Relaxed structures from a DFT study of O on S's site at the Zn core of the 30° Shockley partial in ZnS (F-43m)

They can include metastable forms and reference structures, such as a clean host or a free molecule. Learned potentials proposed many of the starting structures, and made any amorphous part.

The defect in the perfect supercell (OS287Zn288, charge +2), relaxed in r2SCAN:
576
Lattice="19.8046 -18.672 0 19.8046 18.672 0 0 0 15.2456" pbc="T T T"
S 19.798 -16.344 0
Zn 21.999 -15.563 0
S 15.405 -13.233 0
S 22.006 -13.227 0
Zn 17.604 -12.452 0
Zn 24.206 -12.447 0
S 11.005 -10.118 0.001
S 17.607 -10.116 0
S 24.212 -10.112 -0.001
Zn 13.205 -9.338 0.001
Zn 19.807 -9.336 0.001
Zn 26.413 -9.332 -0.001
S 13.206 -7.002 0.001
S 19.81 -7.001 0.001
Zn 8.802 -6.226 0.001
Zn 15.406 -6.223 0.001
Zn 22.011 -6.223 0.001
S 8.8 -3.89 0.001
S 15.407 -3.887 0.001
S 22.017 -3.888 0.001
Zn 4.391 -3.115 0
Zn 11.001 -3.111 0.001
Zn 17.609 -3.11 0.002
Zn 24.22 -3.113 0.002
S 4.395 -0.779 -0.001
S 11.001 -0.775 0
S 17.606 -0.774 0.001
S 24.212 -0.779 0.001
Zn 6.596 0.001 0
Zn 13.202 0.005 0.001
Zn 19.808 0 0.002
S 6.6 2.337 0
S 13.202 2.341 0
S 19.806 2.336 0.001
S 26.41 2.33 0.001
S 33.009 2.323 -0.001
Zn 8.8 3.119 0
Zn 15.401 3.122 0.001
Zn 22.008 3.11 0.002
Zn 28.614 3.099 0.003
Zn 35.207 3.103 -0.001
S 22.006 5.446 0.002
S 28.611 5.436 0.002
S 8.804 5.456 -0.001
S 15.4 5.458 -0.001
Zn 17.603 6.227 0.001
Zn 24.208 6.22 0.002
Zn 30.81 6.219 0.001
S 17.602 8.562 0
S 24.207 8.556 0.001
Zn 19.804 9.335 0.001
Zn 26.408 9.331 0.002
S 19.801 11.67 0
S 26.406 11.667 0.001
Zn 22.002 12.446 0.001
Zn 15.392 12.455 0.001
S 21.993 14.781 -0.001
S 31.905 -3.887 1.83
Zn 18.703 -15.561 1.907
S 18.706 -13.226 1.906
S 25.305 -13.226 1.906
Zn 14.305 -12.453 1.906
Zn 20.906 -12.447 1.906
S 14.306 -10.117 1.906
S 20.91 -10.112 1.906
S 27.507 -10.113 1.906
Zn 9.904 -9.34 1.907
Zn 16.506 -9.336 1.906
Zn 23.111 -9.334 1.905
Zn 29.705 -9.33 1.908
S 9.903 -7.004 1.907
S 16.508 -7.001 1.906
S 23.115 -6.999 1.905
S 29.709 -6.999 1.904
Zn 12.104 -6.224 1.907
Zn 18.709 -6.222 1.907
Zn 25.317 -6.221 1.904
Zn 31.911 -6.216 1.902
S 5.495 -3.892 1.906
S 12.104 -3.888 1.907
S 18.712 -3.887 1.907
S 25.347 -3.887 1.894
Zn 7.697 -3.113 1.906
Zn 14.305 -3.11 1.907
Zn 20.915 -3.112 1.908
Zn 27.564 -3.121 1.873
Zn 34.102 -3.119 1.902
S 1.089 -0.781 1.903
S 7.698 -0.777 1.905
S 14.303 -0.774 1.907
S 20.91 -0.777 1.908
S 27.523 -0.788 1.896
S 34.107 -0.781 1.904
Zn 3.291 -0.004 1.905
Zn 9.899 0.002 1.906
Zn 16.504 0.005 1.907
Zn 23.113 -0.002 1.908
Zn 29.735 -0.05 1.874
Zn 36.302 -0.002 1.908
S 3.296 2.332 1.905
S 9.9 2.338 1.905
S 16.502 2.341 1.906
S 23.109 2.333 1.908
S 29.72 2.297 1.895
S 36.309 2.333 1.907
Zn 5.497 3.111 1.906
Zn 12.1 3.121 1.905
Zn 18.705 3.114 1.908
Zn 25.311 3.106 1.908
Zn 31.909 3.102 1.905
S 18.703 5.449 1.907
S 25.309 5.442 1.908
S 31.91 5.438 1.905
S 12.1 5.457 1.903
Zn 7.7 6.225 1.906
Zn 14.296 6.25 1.899
Zn 20.905 6.223 1.908
Zn 27.512 6.215 1.908
S 14.288 8.59 1.886
S 20.904 8.559 1.907
S 27.509 8.552 1.907
Zn 16.496 9.342 1.902
Zn 23.105 9.334 1.908
S 16.494 11.677 1.901
S 23.103 11.669 1.907
Zn 25.304 12.444 1.907
Zn 18.695 12.451 1.902
S 18.669 14.785 1.886
Zn 20.878 15.556 1.899
S 19.804 -16.338 3.812
Zn 22.004 -15.561 3.812
S 15.407 -13.225 3.812
S 22.006 -13.226 3.812
Zn 17.606 -12.447 3.812
Zn 24.206 -12.449 3.812
S 11.006 -10.119 3.812
S 17.608 -10.112 3.812
S 24.207 -10.114 3.812
Zn 13.205 -9.338 3.812
Zn 19.809 -9.334 3.812
Zn 26.407 -9.337 3.812
S 13.206 -7.002 3.812
S 19.812 -6.999 3.812
S 26.41 -7.003 3.811
Zn 8.801 -6.227 3.813
Zn 15.407 -6.222 3.813
Zn 22.014 -6.222 3.811
Zn 28.611 -6.229 3.81
S 8.798 -3.891 3.812
S 15.409 -3.887 3.813
S 22.027 -3.888 3.809
S 28.622 -3.895 3.804
S 35.198 -3.887 3.809
Zn 4.388 -3.116 3.81
Zn 11 -3.112 3.813
Zn 17.61 -3.109 3.814
Zn 24.235 -3.117 3.803
Zn 30.822 -3.122 3.773
S 4.394 -0.78 3.81
S 11 -0.776 3.811
S 17.607 -0.773 3.813
S 24.22 -0.782 3.81
S 30.819 -0.789 3.804
S 37.406 -0.778 3.812
Zn 6.596 -0.003 3.811
Zn 13.201 0.004 3.812
Zn 19.809 0 3.814
Zn 26.425 -0.012 3.807
Zn 33.014 -0.002 3.81
S 6.598 2.333 3.811
S 13.2 2.34 3.811
S 19.806 2.336 3.814
S 26.417 2.324 3.81
S 33.012 2.332 3.812
Zn 8.799 3.111 3.812
Zn 15.399 3.124 3.81
Zn 22.009 3.11 3.815
Zn 28.622 3.088 3.804
Zn 35.21 3.112 3.812
S 8.8 5.446 3.812
S 22.006 5.446 3.814
S 28.614 5.428 3.81
S 15.395 5.461 3.806
Zn 11 6.226 3.812
Zn 17.599 6.229 3.811
Zn 24.209 6.219 3.815
Zn 30.811 6.217 3.812
S 11 8.561 3.811
S 17.597 8.564 3.809
S 24.206 8.555 3.814
Zn 13.198 9.343 3.809
Zn 19.799 9.338 3.811
Zn 26.408 9.329 3.814
S 13.197 11.679 3.809
S 19.796 11.674 3.809
S 26.405 11.666 3.813
Zn 21.998 12.447 3.811
Zn 15.398 12.451 3.811
S 21.988 14.783 3.806
Zn 17.595 15.56 3.809
Zn 19.801 18.671 3.812
Zn 18.705 -15.56 5.718
S 18.706 -13.225 5.718
S 25.305 -13.227 5.718
Zn 14.306 -12.448 5.718
Zn 20.906 -12.447 5.718
S 14.307 -10.113 5.718
S 20.907 -10.113 5.718
S 27.506 -10.115 5.718
Zn 9.904 -9.341 5.718
Zn 16.508 -9.334 5.718
Zn 23.108 -9.336 5.718
S 9.903 -7.005 5.718
S 16.51 -6.999 5.718
S 23.111 -7.001 5.718
S 29.707 -7.003 5.718
Zn 12.104 -6.225 5.718
Zn 18.711 -6.221 5.718
Zn 25.312 -6.226 5.718
Zn 31.904 -6.218 5.718
S 5.49 -3.891 5.718
S 12.103 -3.889 5.718
S 18.718 -3.885 5.718
S 25.324 -3.892 5.718
S 31.9 -3.884 5.718
Zn 7.693 -3.115 5.718
Zn 14.304 -3.109 5.718
Zn 20.924 -3.113 5.718
Zn 27.528 -3.119 5.718
Zn 34.1 -3.112 5.718
S 1.096 -0.778 5.718
S 7.696 -0.779 5.718
S 14.303 -0.773 5.718
S 20.915 -0.777 5.718
S 27.52 -0.786 5.718
S 34.11 -0.777 5.718
Zn 3.296 -0.002 5.718
Zn 9.898 -0.001 5.718
Zn 16.503 0.008 5.718
Zn 23.119 -0.006 5.718
Zn 29.722 -0.017 5.719
Zn 36.309 0 5.718
S 3.299 2.333 5.718
S 9.899 2.334 5.718
S 16.499 2.345 5.718
S 23.114 2.33 5.718
S 29.717 2.32 5.718
S 36.31 2.335 5.718
Zn 5.499 3.11 5.718
Zn 12.099 3.114 5.718
Zn 18.703 3.115 5.718
Zn 25.318 3.102 5.718
Zn 31.913 3.108 5.718
S 12.099 5.449 5.718
S 25.312 5.438 5.718
S 31.912 5.443 5.718
S 18.7 5.451 5.718
Zn 7.7 6.223 5.718
Zn 14.299 6.231 5.718
Zn 20.902 6.225 5.718
Zn 27.516 6.207 5.718
S 27.511 8.546 5.718
S 14.296 8.567 5.718
S 20.899 8.561 5.718
Zn 9.901 9.336 5.718
Zn 16.498 9.339 5.718
Zn 23.102 9.335 5.718
S 16.497 11.675 5.718
S 23.099 11.671 5.718
Zn 18.698 12.449 5.718
Zn 25.302 12.445 5.718
S 18.694 14.784 5.718
Zn 20.895 15.558 5.718
S 19.804 -16.338 7.624
Zn 22.004 -15.561 7.624
S 15.407 -13.225 7.624
S 22.005 -13.226 7.624
Zn 17.606 -12.447 7.625
Zn 24.206 -12.449 7.624
S 11.006 -10.119 7.624
S 17.608 -10.112 7.624
S 24.207 -10.114 7.624
Zn 13.205 -9.338 7.625
Zn 19.809 -9.334 7.625
Zn 26.407 -9.337 7.624
S 13.206 -7.002 7.624
S 19.812 -6.999 7.624
S 26.41 -7.003 7.624
Zn 8.801 -6.227 7.623
Zn 15.407 -6.223 7.624
Zn 22.014 -6.222 7.625
Zn 28.611 -6.229 7.626
S 8.798 -3.891 7.623
S 15.409 -3.887 7.623
S 22.027 -3.887 7.627
S 28.622 -3.895 7.632
S 35.198 -3.887 7.627
Zn 4.388 -3.116 7.626
Zn 11 -3.112 7.624
Zn 17.61 -3.109 7.622
Zn 24.235 -3.117 7.633
S 4.394 -0.78 7.625
S 11 -0.776 7.624
S 17.607 -0.773 7.622
S 24.221 -0.782 7.627
S 30.819 -0.789 7.633
S 37.406 -0.777 7.624
Zn 6.596 -0.003 7.624
Zn 13.201 0.004 7.624
Zn 19.809 0 7.622
Zn 26.425 -0.012 7.63
Zn 33.014 -0.002 7.627
S 6.598 2.333 7.624
S 13.2 2.34 7.625
S 19.806 2.336 7.622
S 26.417 2.324 7.627
S 33.012 2.332 7.624
Zn 8.799 3.111 7.624
Zn 15.399 3.123 7.626
Zn 22.009 3.11 7.622
Zn 28.622 3.087 7.634
Zn 35.21 3.112 7.624
S 8.8 5.446 7.624
S 22.006 5.446 7.622
S 28.615 5.427 7.627
S 15.395 5.461 7.629
Zn 11 6.226 7.624
Zn 17.599 6.229 7.625
Zn 24.209 6.219 7.622
Zn 30.811 6.217 7.625
S 11 8.561 7.624
S 17.597 8.564 7.626
S 24.206 8.555 7.622
Zn 13.198 9.344 7.627
Zn 19.799 9.338 7.625
Zn 26.408 9.329 7.622
S 13.197 11.679 7.627
S 19.796 11.674 7.626
S 26.405 11.666 7.622
Zn 21.998 12.447 7.625
Zn 15.398 12.451 7.625
S 21.988 14.783 7.63
Zn 17.595 15.56 7.627
Zn 19.801 18.671 7.624
Zn 30.822 -3.122 7.665
Zn 18.703 -15.561 9.53
S 18.706 -13.226 9.53
S 25.305 -13.226 9.53
Zn 14.305 -12.453 9.532
Zn 20.906 -12.448 9.53
S 14.306 -10.117 9.53
S 20.91 -10.112 9.53
S 27.507 -10.113 9.529
Zn 9.904 -9.34 9.529
Zn 16.506 -9.337 9.531
Zn 23.111 -9.334 9.531
Zn 29.705 -9.33 9.528
S 9.903 -7.004 9.529
S 16.508 -7.001 9.53
S 23.115 -6.999 9.531
S 29.709 -6.999 9.532
Zn 12.104 -6.224 9.53
Zn 18.709 -6.222 9.53
Zn 25.317 -6.221 9.532
Zn 31.911 -6.216 9.535
S 5.495 -3.892 9.53
S 12.104 -3.889 9.529
S 18.712 -3.887 9.529
S 25.348 -3.887 9.542
Zn 7.697 -3.114 9.53
Zn 14.305 -3.11 9.529
Zn 20.915 -3.112 9.528
Zn 34.101 -3.119 9.535
S 1.089 -0.781 9.532
S 7.698 -0.778 9.53
S 14.303 -0.774 9.529
S 20.91 -0.777 9.528
S 27.524 -0.788 9.541
S 34.107 -0.781 9.532
Zn 3.291 -0.004 9.531
Zn 9.899 0.002 9.53
Zn 16.504 0.005 9.529
Zn 23.113 -0.002 9.528
Zn 36.302 -0.002 9.528
S 3.296 2.332 9.53
S 9.9 2.338 9.53
S 16.502 2.341 9.529
S 23.109 2.333 9.528
S 29.72 2.296 9.542
S 36.309 2.333 9.529
Zn 5.497 3.11 9.53
Zn 12.1 3.12 9.531
Zn 18.705 3.114 9.529
Zn 25.311 3.106 9.528
Zn 31.909 3.102 9.532
S 18.703 5.449 9.528
S 25.309 5.442 9.528
S 31.91 5.437 9.531
S 12.1 5.457 9.532
Zn 7.7 6.225 9.53
Zn 14.296 6.249 9.537
Zn 20.905 6.223 9.528
Zn 27.512 6.215 9.528
S 14.288 8.589 9.548
S 20.904 8.559 9.528
S 27.509 8.551 9.528
Zn 16.496 9.342 9.533
Zn 23.105 9.334 9.528
S 16.494 11.677 9.534
S 23.103 11.669 9.528
Zn 25.304 12.444 9.529
Zn 18.695 12.451 9.533
S 18.669 14.786 9.549
Zn 20.878 15.556 9.537
S 31.904 -3.887 9.607
Zn 27.565 -3.121 9.564
Zn 29.736 -0.051 9.564
S 19.798 -16.344 11.436
Zn 21.999 -15.563 11.437
S 15.405 -13.233 11.437
S 22.006 -13.227 11.436
Zn 17.604 -12.452 11.437
Zn 24.206 -12.447 11.436
S 11.005 -10.118 11.435
S 17.607 -10.116 11.436
S 24.212 -10.112 11.436
Zn 13.205 -9.338 11.436
Zn 19.807 -9.336 11.436
Zn 26.413 -9.332 11.437
S 13.206 -7.002 11.435
S 19.81 -7.001 11.435
S 26.417 -6.998 11.437
Zn 8.802 -6.226 11.435
Zn 15.406 -6.223 11.436
Zn 22.011 -6.223 11.436
Zn 28.613 -6.218 11.442
S 8.8 -3.89 11.435
S 15.407 -3.888 11.435
S 22.017 -3.888 11.435
Zn 4.391 -3.115 11.435
Zn 11.001 -3.111 11.435
Zn 17.609 -3.11 11.435
Zn 24.22 -3.113 11.434
S 4.395 -0.779 11.435
S 11.001 -0.775 11.435
S 17.606 -0.774 11.434
S 24.212 -0.779 11.435
S 37.389 -0.786 11.438
Zn 6.596 0.001 11.436
Zn 13.202 0.005 11.435
Zn 19.808 0 11.434
Zn 26.413 -0.005 11.44
Zn 33.005 -0.008 11.443
Zn 39.592 -0.008 11.438
S 6.6 2.337 11.435
S 13.201 2.341 11.435
S 19.806 2.336 11.434
S 26.41 2.33 11.435
S 33.009 2.323 11.437
Zn 8.8 3.119 11.436
Zn 15.401 3.122 11.435
Zn 22.008 3.11 11.434
Zn 28.614 3.099 11.434
Zn 35.208 3.103 11.438
S 22.006 5.446 11.434
S 28.611 5.436 11.435
S 8.804 5.455 11.436
S 15.4 5.458 11.436
Zn 11.002 6.242 11.438
Zn 17.603 6.227 11.435
Zn 24.208 6.22 11.434
Zn 30.81 6.218 11.436
S 11.003 8.579 11.437
S 17.602 8.562 11.435
S 24.207 8.556 11.434
Zn 19.803 9.335 11.435
Zn 26.408 9.331 11.435
S 19.801 11.67 11.435
S 26.406 11.667 11.434
Zn 22.001 12.446 11.435
Zn 15.392 12.455 11.435
S 21.993 14.781 11.436
S 28.689 -3.889 11.477
S 35.129 -3.888 11.479
S 30.835 -0.854 11.477
Zn 13.188 9.396 11.458
S 13.175 11.744 11.479
Zn 17.542 15.553 11.458
Zn 30.946 -3.209 11.666
Zn 18.687 -15.578 13.341
S 18.7 -13.239 13.341
S 25.314 -13.216 13.341
Zn 14.305 -12.452 13.341
Zn 20.9 -12.454 13.341
S 14.306 -10.116 13.341
S 20.907 -10.117 13.341
S 27.532 -10.086 13.34
Zn 9.904 -9.339 13.341
Zn 16.506 -9.337 13.341
Zn 23.108 -9.337 13.341
Zn 29.734 -9.277 13.341
S 9.904 -7.004 13.341
S 16.508 -7.001 13.341
S 23.112 -7.002 13.341
S 29.76 -6.93 13.341
Zn 12.104 -6.224 13.341
Zn 18.708 -6.223 13.341
Zn 25.313 -6.224 13.341
Zn 31.907 -5.938 13.341
S 5.496 -3.891 13.34
S 12.104 -3.889 13.341
S 18.711 -3.887 13.341
S 25.321 -3.889 13.341
O 31.908 -3.89 13.342
Zn 33.838 -3.207 13.341
Zn 7.697 -3.113 13.341
Zn 14.305 -3.11 13.341
Zn 20.914 -3.112 13.341
Zn 27.521 -3.12 13.341
S 34.059 -0.852 13.341
S 1.091 -0.78 13.34
S 7.699 -0.777 13.34
S 14.303 -0.774 13.341
S 20.909 -0.777 13.341
S 27.514 -0.783 13.341
Zn 3.292 -0.001 13.341
Zn 9.9 0.003 13.341
Zn 16.504 0.005 13.341
Zn 23.11 -0.002 13.341
Zn 29.72 -0.01 13.342
Zn 36.263 -0.046 13.341
S 3.3 2.335 13.341
S 9.901 2.339 13.34
S 16.502 2.341 13.341
S 23.108 2.333 13.341
S 29.712 2.321 13.341
S 36.292 2.3 13.341
Zn 5.5 3.118 13.341
Zn 12.101 3.121 13.341
Zn 18.705 3.113 13.341
Zn 25.31 3.108 13.341
Zn 31.91 3.105 13.341
S 18.704 5.448 13.341
S 25.308 5.443 13.341
S 31.91 5.44 13.341
S 12.101 5.458 13.34
Zn 7.71 6.246 13.341
Zn 14.299 6.243 13.341
Zn 20.906 6.223 13.341
Zn 27.511 6.216 13.341
S 14.299 8.581 13.34
S 20.905 8.558 13.34
S 27.509 8.552 13.341
Zn 16.503 9.343 13.341
Zn 23.106 9.333 13.341
S 16.497 11.675 13.341
S 23.104 11.669 13.34
Zn 18.697 12.444 13.341
Zn 25.305 12.445 13.341
S 18.682 14.779 13.341
Zn 20.885 15.556 13.341
Zn 30.945 -3.208 15.018
S 26.418 -6.998 15.244
Zn 28.614 -6.218 15.239
S 28.688 -3.89 15.205
S 35.129 -3.888 15.202
S 30.834 -0.853 15.207
S 37.39 -0.786 15.244
Zn 26.413 -0.005 15.243
Zn 33.005 -0.008 15.24
Zn 39.592 -0.008 15.244
Zn 11.002 6.242 15.244
S 11.003 8.58 15.244
Zn 13.188 9.396 15.223
S 13.175 11.744 15.203
Zn 17.542 15.553 15.223
